Calculated properties

| Compound | Space group | Theory | Result |
|---|---|---|---|
| KCuPaSe3 | Cmcm, orthorhombic | r²SCAN+rVV10 shifted to the HSE06 gap | calculated E_onset − Eg 0.09 eV; threshold energy for direct absorption of 10 per micrometer 3.72 eV; direct absorption coefficient at 589 nm 0.00 per μm; limiting efficiency of a 0.5-micrometre-thick solar cell based on the direct absorption spectrum 16.0 % |
| Sr3Pt8Ag | R3m, rhombohedral | DFT-r2SCAN | σ_abs/V for a small spherical nanoparticle in water at λ = 400–700 nm 19 μm²/μm³; σ_abs/V for a small spherical nanoparticle in water at λ = 700–1350 nm 4.9 μm²/μm³ |
| CaCu3Rh4O12 | Im-3 | DFT-r2SCAN | relative change in magnetic moment per unit volumetric strain, (dM/M)/(dV/V) 7.25; B 230 GPa |
| Pd6AgZn | C2/m | DFT-r2SCAN | elastic stiffness C44 69.8 GPa; elastic stiffness C55 43.3 GPa; elastic stiffness C66 69.3 GPa; elastic stiffness C15 -18.6 GPa; elastic stiffness C25 -5.2 GPa; elastic stiffness C35 21.4 GPa |
| Y2RuZn | Fm-3m, cubic | DFT-r2SCAN | reflectivity (450 nm) 49 %; reflectivity (550 nm) 44 %; reflectivity (633 nm) 46 %; reflectivity (650 nm) 45 % |
| AgBi2PdO6 | R3, rhombohedral | DFT-r2SCAN | net magnetic moment μ 0.10 μB per atom |
| Ca2AlSn2 | C2/m, monoclinic | DFT-r2SCAN | average Ca Bader charge 1.35 e; average Al Bader charge 0.66 e; average Sn Bader charge -1.68 e |
| HfPt2Ga2 | Pmmn, orthorhombic | DFT-r2SCAN | reflectivity (450 nm) 49 %; reflectivity (550 nm) 51 %; reflectivity (633 nm) 49 %; reflectivity (650 nm) 49 % |
| Fe3Ir | Fm-3m, cubic | DFT-r2SCAN | occupation n_3d per Fe atom 6.7; Fe 3d-band center vs. EF (occupied states) -2.79 eV; occupation n_5d per Ir atom 8.1; Ir 5d-band center vs. EF (occupied states) -3.33 eV |
| SrGaGe3 | P21/m, monoclinic | DFT-r2SCAN | magnitude of CQ(Ga) 6.24 MHz; highest nuclear quadrupole resonance frequency of gallium 3.12 MHz |
| Zr2Nb2Au | I4/mmm | DFT-r2SCAN | plasma frequency 4.34 eV; root mean square (RMS) electron velocity on the Fermi surface 4.08 ×10⁵ m/s; λ × ρ0 11.2 ×10⁻¹⁶ Ω m²; smallest intraband plasma frequency 3.50 eV; largest principal value of ωp 4.70 eV; product of resistivity and electron mean free path along the most favourable axis 9.41 ×10⁻¹⁶ Ω m² |
| orthorhombic Lu2W3O12 | - | r²SCAN+SOC | r2SCAN Eg w/ SOC 4.89 eV |
| SnSbSe3 | R3m, rhombohedral | r²SCAN+rVV10 | hyperbolic bandwidth 0.00 eV; average interband dielectric loss factor ε″ over the 800–2500 nm band 13 |
| CaMg7 | Fm-3m | DFT-r2SCAN | partial DOS of Ca 3d states at EF per eV and Ca atom 1.07 |
| NaTi2Cl6 | C2/m, monoclinic | r²SCAN+U | E_f -1.94 eV atom⁻¹ |
| Tl3La2PmS6 | C2/m | r²SCAN+rVV10 | CBM effective mass 1.50 m_e |